| Crystal | Symmetry | Case | Method | Result | lab value |
|---|---|---|---|---|---|
| Ce2NAs | P3m1, No. 156 | - | r²SCAN | largest on-site spin moment 0.881 Bohr magnetons | - |
| NaTiSi2O6 | C2/c | +1.5% uniaxial strain along [100] | PBE | largest on-site spin moment 0.836 Bohr magnetons; strain energy 1.064 meV atom⁻¹; applied uniaxial stress (σ > 0 for tension) 2.244 GPa | - |
| nickel(II) oxide (NiO) | R-3m, No. 166 | - | AM05 | largest on-site spin moment 1.243 Bohr magnetons | ordered moment 2 μB (rhombohedral, for Ni, neutron diffraction) |
| Cs2MoNaF6 (cesium molybdenum sodium fluoride) | Fm-3m, No. 225 | biaxial ε_∥ = +2.4%, (111) plane | PBEsol | largest on-site spin moment 2.519 Bohr magnetons | - |
| manganese bromide (MnBr2) | C2/m, No. 12 | - | PBE | largest on-site spin moment 4.306 Bohr magnetons | MnBr2 (trigonal, P-3m1): ordered moment 5 μB (for Mn, 1.35 K) |
| sodium ferrate (Na2FeO4) | Cmcm, No. 63 | FM ordering | r²SCAN | largest on-site spin moment 1.276 Bohr magnetons | - |
| iron chromite (FeCr2O4) | Fd-3m, No. 227 | - | AM05 | largest on-site spin moment 3.322 Bohr magnetons | - |
| Zr3Co3C5 | P63/mmc | - | PBE | largest on-site spin moment 0.000 Bohr magnetons | - |
| manganese(II) sulfide (MnS) | Cmc21, No. 36 | - | BLYP+U | largest on-site spin moment 4.420 Bohr magnetons | MnS (α, Fm-3m): ordered moment 5 μB (for Mn, low temperature, neutron diffraction) |
| Cs2TlFeF6 (cesium thallium iron fluoride) | Fm-3m, No. 225 | - | LDA | largest on-site spin moment 4.052 Bohr magnetons | - |
| BaSr3Mn4O12 (barium strontium manganese oxide) | P-6m2, No. 187 | - | PBE+U | largest on-site spin moment 3.000 Bohr magnetons | - |
| HfWTi2O8 (hafnium tungsten titanium oxide) | Imm2, No. 44 | under uniaxial strain of -2.4% in the [010] direction | r²SCAN | largest on-site spin moment 1.168 Bohr magnetons; strain energy 7.809 meV atom⁻¹; applied uniaxial stress (σ > 0 for tension) -9.152 GPa | - |